DFT results

r²SCAN+rVV10 predicts that C₂₈H₂₈N₂Ni₂O₁₄ (P1̄) has a mean atomic volume of 9.0 Å3/atom.
r2SCAN meta-GGA gives F8 Nb1 Tl3 (P6₃mc) a mean atomic volume of 17.3 Å3/atom.